Simulation summary

rev-vdW-DF2//r²SCAN+rVV10 run on otherwise clean GaAs(110) surface, reaction C2H5* + H* → C2H6(g) (recombinative desorption) at two bonded surface atoms (Ga-C2H5 and As-H), periodic surface cell, 1.35 nm² (remark: not checked against measurements) finished: reaction energy ΔEr to the isolated products = -0.26 eV, reaction energy, final state = products on the surface before desorption = -0.47 eV, product desorption energy = 0.21 eV
RPBE//rev-vdW-DF2 run on hydrogenation of hfac* by CH3OH* to hfacH* and CH3O* on Ir(100), Hhfac: hexafluoroacetylacetone (enol), hfac: hexafluoroacetylacetonate (remark: not checked against measurements) finished: ΔE_rxn (species adsorbed separately) = -0.08 eV
RPBE//rev-vdW-DF2 run on CCCHCCC(ads) → CCHCC(ads) + C2(ads) on IrAl(110) (Al/Ir termination, Al precoverage 15.6 nm⁻²), cell cross-section 1.02 nm^2 (remark: not checked against measurements; the surface itself rearranges; an adsorbed state may be short-lived) finished: ΔE_rxn (species adsorbed separately) = 0.42 eV
r²SCAN+rVV10//rev-vdW-DF2 run on WO(C2H4)Cl3(a) → WOCl3(a) + C2H4(a) on the tungsten (110) surface (remark: this method puts whole depositions too far uphill) finished: ΔE_rxn (species adsorbed separately) = -0.83 eV
RPBE//rev-vdW-DF2 run on *NiHCl → *NiCl + *H on NiAl(100) (Al-terminated) (remark: this method puts whole depositions too far uphill) finished: ΔE_rxn (species adsorbed separately) = 0.15 eV
HSE06-D3(BJ)//r²SCAN+rVV10 run on hydroxylated TiO2 (anatase) (001), 4.7 terminal OH/nm^2, reaction O-H* + O-TiBr3* → (O)2TiBr2* + HBr (later ligand exchange; following O-H* + TiBr4 → O-TiBr3* + HBr; the grafted Ti is bonded to one O and one OH of the surface), periodic surface cell, 1.28 nm² (remark: not checked against measurements) finished: reaction energy ΔEr to the isolated products = 0.49 eV, reaction energy, final state = products on the surface before desorption = 0.15 eV, product desorption energy = 0.34 eV
optB88-vdW//rev-vdW-DF2 run on the reaction CHCHCC* → CCHCC* + H* on Al/Ru-terminated RuAl(110) (remark: not checked against measurements) finished: ΔE_rxn (species adsorbed separately) = 0.15 eV
RPBE//r²SCAN+rVV10 run on Ge(110), with one H on each top Ge atom, etch step (*Ge)(*GeH)2GeBr + Br2(g) → (*Ge)(*GeH)GeBr2 + *GeHBr (Br2 breaking the Ge-Ge chain bond), 1.36 nm² cell (remark: not checked against measurements) finished: reaction energy from the separated reactants to the product, at the best site found = 0.78 eV
rev-vdW-DF2 run on reaction O2* → 2 O* on Al/Cu-terminated θ-CuAl2(101) (remark: not checked against measurements) finished: ΔE_rxn (species adsorbed separately) = -5.11 eV
RPBE//r²SCAN+rVV10 run on amorphous SiO2 surface with an OH density of 4.1 nm⁻², reaction O-H* + O-B(OH)2* → (O)2B(OH)* + H2O (condensation; following O-H* + BCl3 → O-BCl2* + HCl and then O-BCl2* + H2O → O-BCl(OH)* + HCl and then O-BCl(OH)* + H2O → O-B(OH)2* + HCl; the grafted B is bonded to one O of the surface), periodic surface cell, 1.45 nm² (remark: not checked against measurements; one patch of a glass that a learned potential made) finished: reaction energy ΔEr to the isolated products = -0.15 eV, energy of reaction to the separated products, best of the sites examined = -0.15 eV, reaction energy, final state = products on the surface before desorption = -0.15 eV, product desorption energy = 0.00 eV
optB88-vdW//rev-vdW-DF2 run on reaction iPr-dad* → CH3CH(CH3)NCHCHNC(CH3)CH3* + H* on Ni/Si-terminated NiSi(010) (axes b < a < c), iPr-dad: 1,4-diisopropyl-1,4-diazabutadiene (remark: not checked against measurements) finished: ΔE_rxn (species adsorbed separately) = -0.14 eV
RPBE//r²SCAN+rVV10 run on β-Si3N4(0001) (NH2: 6.0/nm², NH: 6.0/nm²), reaction N-H* + N-Ga(NH2)2* → (N)2Ga(NH2)* + NH3 (condensation; following N-H* + GaMe3 → N-GaMe2* + CH4 and then N-GaMe2* + NH3 → N-GaMe(NH2)* + CH4 and then N-GaMe(NH2)* + NH3 → N-Ga(NH2)2* + CH4; the grafted Ga is bonded to one N and one NH2 of the surface), slab area 1.50 nm² per cell (remark: not checked against measurements) finished: reaction energy ΔE with the products at infinite separation = 0.31 eV, reaction energy at the most stable site found, to the separated products = -0.37 eV, reaction energy excluding product desorption = 0.08 eV, gaseous product desorption energy = 0.23 eV
rev-vdW-DF2 run on the reaction CCF2* → CF2* + C* on Rh(100) (remark: not checked against measurements) finished: ΔE_rxn (species adsorbed separately) = -0.60 eV
RPBE//r²SCAN+rVV10 run on Si0.5Ge0.5(100)-(2×1), with one F on each dimer atom, etch step (*Ge)GeF3 → *GeF + GeF2(g) (GeF2 leaving; once the site has reacted with 2 F2), 1.22 nm² cell (remark: not checked against measurements; one random arrangement of the alloy; other bonds change too) finished: ΔEr for forming the adsorbed products, before they desorb = 0.29 eV
r²SCAN+rVV10//rev-vdW-DF2 run on adsorbed Al(CH3)ClI → adsorbed Al(CH3)I + adsorbed Cl on η2-CuAl(001) with Al/Cu termination, lattice axes labelled so that b < c < a (remark: this method puts whole depositions too far uphill) finished: ΔE_rxn (species adsorbed separately) = 0.40 eV
RPBE//rev-vdW-DF2 run on Si3H8(ads) → SiH3SiH2SiH2(ads) + H(ads) on Si-terminated PtSi(011), axes b < a < c, at an Cl precoverage of 6.3 nm⁻², cell cross-section 1.58 nm^2 (remark: not checked against measurements; the surface itself rearranges) finished: ΔE_rxn (species adsorbed separately) = 1.04 eV